Computed values

[r²SCAN+rVV10] (100) cubic antiperovskite Ca3PN surface (remark: may be polar): surface energy σ = 1.17 J m⁻²